Q: What does DFT-r2SCAN give for Sc2SiTe [R3m]?
A: The resistivity times mean free path, ρλ (in the basal plane) is 66.64 10⁻¹⁶ Ω m² and the resistivity times mean free path, ρλ (along c) is 45.38 10⁻¹⁶ Ω m².

Task: estimate the DFT-PBEsol result for BaNbAuAs2 [#119].
Answer: resistivity times mean free path, ρλ (in the basal plane) 21.66 10⁻¹⁶ Ω m², resistivity times mean free path, ρλ (along c) 28.05 10⁻¹⁶ Ω m², Poisson's ratio (Hill average) 0.328, longitudinal speed of sound in a polycrystal 3.526 km/s, transverse speed of sound in a polycrystal 1.785 km/s and elastic Debye temperature 209.0 K

Q: What does DFT-PBEsol give for BaLa2YRu [#123]?
A: The resistivity times mean free path, ρλ (in the basal plane) is 21.22 10⁻¹⁶ Ω m², the resistivity times mean free path, ρλ (along c) is 20.13 10⁻¹⁶ Ω m², the Poisson's ratio (Hill average) is 0.304, the longitudinal speed of sound in a polycrystal is 3.356 km/s, the transverse speed of sound in a polycrystal is 1.779 km/s and the elastic Debye temperature is 181.9 K.

Task: estimate the DFT-PBEsol result for RuNi [#129].
Answer: resistivity times mean free path, ρλ (in the basal plane) 3.980 10⁻¹⁶ Ω m² and resistivity times mean free path, ρλ (along c) 6.415 10⁻¹⁶ Ω m²